Calculated properties

Task: estimate the DFT-PBEsol result for Ge5Sn (P2/m) (ε_biax = +2.4% in the (001) plane).
Answer: near-Fermi-level density of states (DOS, window half-width ≈ 0.4 eV) 0.088 states/eV per atom, strain energy 11.39 meV/atom and direction-averaged in-plane stress σip (positive for tension) 3.027 GPa

Task: estimate the DFT-PBE result for Fe3Co2Ni (P2/m) (+2% (100) biaxial strain, out-of-plane dimension fixed).
Answer: near-Fermi-level density of states (DOS, window half-width ≈ 0.4 eV) 0.888 states/eV per atom, spin polarisation in the vicinity of the Fermi level -64.71 %, maximum local spin moment 2.818 μB and direction-averaged in-plane stress σip (positive for tension) 7.657 GPa

Q: What does DFT (r2SCAN) give for LiMgC12 (P6/mmm)?
A: The near-Fermi-level density of states (DOS, window half-width ≈ 0.4 eV) is 0.145 states/eV per atom, the Voigt–Reuss–Hill shear modulus is 124.4 GPa, the E_VRH is 300.2 GPa, the stiffness matrix element C11 is 933.5 GPa, the stiffness matrix element C12 is 145.5 GPa and the stiffness matrix element C13 is 5.72 GPa.

Task: estimate the DFT-PBEsol result for CuRh2N2Cl2 (R3m) (ε_biax = +2.25% in the (11-20) plane).
Answer: near-Fermi-level density of states (DOS, window half-width ≈ 0.4 eV) 0.454 states/eV per atom, strain energy 8.357 meV/atom and direction-averaged in-plane stress σip (positive for tension) 4.275 GPa

Q: What does DFT-PBEsol give for LaFe4Sb12 (Im-3) (ε_biax = +2.25% in the (111) plane)?
A: The near-Fermi-level density of states (DOS, window half-width ≈ 0.4 eV) is 0.370 states/eV per atom, the spin polarisation in the vicinity of the Fermi level is -35.20 %, the maximum local spin moment is 0.273 μB, the strain energy is 11.77 meV/atom and the direction-averaged in-plane stress σip (positive for tension) is 3.730 GPa.

Task: estimate the DFT-PBEsol result for Sr4MoFe3O12 (P4/mmm) (-1.5% strain applied along the [100] axis).
Answer: near-Fermi-level density of states (DOS, window half-width ≈ 0.4 eV) 0.308 states/eV per atom, spin polarisation in the vicinity of the Fermi level -32.70 %, maximum local spin moment 2.988 μB and axial stress under uniaxial loading (tensile positive) -2.444 GPa

Q: What does DFT-PBE give for GeScInTe4 (F222) (remark: doubtful)?
A: The near-Fermi-level density of states (DOS, window half-width ≈ 0.4 eV) is 0.416 states/eV per atom.

Task: estimate the DFT-PBE result for Pb3HfTi2Se9 (Cmmm).
Answer: near-Fermi-level density of states (DOS, window half-width ≈ 0.4 eV) 0.339 states/eV per atom

Task: estimate the DFT-PBEsol result for Ti3VO8 (Immm) (remark: doubtful).
Answer: near-Fermi-level density of states (DOS, window half-width ≈ 0.4 eV) 0.280 states/eV per atom and spin polarisation in the vicinity of the Fermi level 86.82 %

Q: What does DFT-PBEsol give for NbZrWN3 (I4mm)?
A: The near-Fermi-level density of states (DOS, window half-width ≈ 0.4 eV) is 0.486 states/eV per atom.

Q: What does DFT-PBE give for L10 CoPd (ferromagnetic (100) planes stacked antiferromagnetically)?
A: The near-Fermi-level density of states (DOS, window half-width ≈ 0.4 eV) is 1.704 states/eV per atom, the maximum local spin moment is 1.858 μB and the ΔE vs. the FM-initialized calculation is 158.0 meV per Co atom.
In the lab, CoPd (phase not stated) shows an ordered moment of 1.97 μB (for Co, neutron diffraction).

Q: What does DFT-PBE give for Nb8C5N (Cmmm) (ε_biax = -0.5% in the (010) plane)?
A: The near-Fermi-level density of states (DOS, window half-width ≈ 0.4 eV) is 0.416 states/eV per atom.

Q: What does DFT (LDA) give for WMoTe4 (P2_1/m)?
A: The near-Fermi-level density of states (DOS, window half-width ≈ 0.4 eV) is 0.341 states/eV per atom.

Task: estimate the DFT (r2SCAN) result for W3Mo5N8 (P-6m2) (under an applied pressure of 20 GPa).
Answer: near-Fermi-level density of states (DOS, window half-width ≈ 0.4 eV) 0.337 states/eV per atom

Task: estimate the LAK result for FePt3 (P4/mmm).
Answer: near-Fermi-level density of states (DOS, window half-width ≈ 0.4 eV) 0.647 states/eV per atom and maximum local spin moment 3.622 μB
Measurements on FePt3 (Pm-3m) find an ordered moment of 3.3 μB (for Fe).

Q: What does revPBE give for HfZr3N4 (P-3m1) (under an applied pressure of 8 GPa)?
A: The near-Fermi-level density of states (DOS, window half-width ≈ 0.4 eV) is 0.252 states/eV per atom.